## low-density amorphous InGaZnO4 (4.75 g/cm³), O atom (bonded to 2 In and 1 Ga at 1.86 to 2.14 Å), defect-free, quenched sample 7
HSE06 on r2SCAN geometries results
remark: such values missed their lab check; a learned potential made the glass
quadrupole coupling C_Q of ¹⁷O: 4.83 MHz

## Al(C2H5)Cl(ads) → AlCl(ads) + C2H5(ads) on mixed-terminated (Al/Sc) Al3Sc(111)
harmonic transition-state theory on rev-vdW-DF2 results
remark: this method missed its lab check on barriers
log10 of the forward rate constant in s⁻¹ (200 °C): 0.7
log10 of the forward rate constant in s⁻¹ (300 °C): 2.6
log10 of the forward rate constant in s⁻¹ (400 °C): 4.0
log10 of the backward rate constant in s⁻¹ (300 °C, per site at unit coverages): 6.0

## amorphous SiO2 with 4.1 OH/nm², reaction CH3O3S* + H* → MeSO3H at a full inhibitor layer of methanesulfonic acid (bound by MeSO3H + OH* → CH3SO3* + H2O; 3.4 per nm²), 1.45 nm² cell
transition-state theory on HSE06-D3(BJ)//r2SCAN+rVV10 results
remark: r2SCAN+rVV10 missed its lab check on layers' densities and losses; one patch of a glass that a learned potential made; the products lie above the transition state; the slab has a lower form
Arrhenius activation energy of the forward reaction (250 °C): 1.02 eV
log10 of the rate constant of the forward reaction in s⁻¹ (250 °C): 2.3

## heavily doped InAs (F-43m) with 3.7% substitution of In by Zn ([Zn] = 6.6×10²⁰ cm⁻³), periodic array of neutral dopants, at the undoped r2SCAN+rVV10 lattice, no spin-orbit coupling
DFT (r2SCAN) results
remark: not checked against measurements
band velocity relative to the undoped band's (corrected for the array's band folding, at the Fermi surface): 0.99
spectral weight kept by the unfolded band (at the Fermi surface): 98 %
share of the band on Zn (at the Fermi surface): 1.7 %
share of the band on the replaced atom before doping (at the Fermi surface): 1.0 %

## SiO2/Si0.75Ge0.25(001) stack with the Si0.75Ge0.25 coherently strained to silicon, Ge atom (bonded to 4 Si at 2.41 to 2.66 Å; 2.4 Å from the defect's centre; 2.3 Å into the Si0.75Ge0.25 from the interface) at a Ge vacancy (charge 0; 0.5 Å into the Si0.75Ge0.25 from the interface) in a stack
hybrid DFT (HSE06) results
remark: one small model of the interface; the alloy is an ordered stand-in; atoms move off their sites
intrinsic-atomic-orbital (IAO) charge of Ge (ground state): -0.19 e

## wurtzite GaN (P63mc), Se on N's site, charge +1, atom: N with 4 Ga at 1.91 to 1.96 Å, 3.3 Å from the defect
PBEsol ΔSCF on r2SCAN geometries results
remark: such values missed their lab check
core-level N 1s binding-energy shift (relative to the perfect crystal): 0.44 eV

## Si(100) 2×1 with both atoms of every dimer bearing one H, etch step (*Si)2(*SiH)GeH + H(g) → (*Si)(*SiH)GeH2 + *Si• (H• breaking the Ge-Si back bond, from the Ge side; Ge in place of the reacting Si atom), 1.18 nm² cell
r2SCAN+rVV10 results
remark: this method missed its lab check on barriers; no saddle was found; semilocal DFT tends to lower or remove radicals' barriers
activation barrier (from the start of the path): 0.00 eV

## gaseous B(NH2), name: amidoboron
ωB97M-V without VV10//ωB97X-D3(BJ) results
dipole moment: 3.75 D